Simulation summary

According to r2SCAN+rVV10, rhombohedral InYTe2 (#166) has a per-atom electron population of the occupied Te(5p) states of 4.5 and a mean energy of the filled tellurium 5p states measured from the Fermi level of -3.55 eV. At the r2SCAN meta-GGA level, tetragonal Ga2MoZr2 (#127) shows a per-atom electron population of the occupied Ga(4p) states of 2.4 and a mean energy of the filled gallium 4p states measured from the Fermi level of -2.14 eV.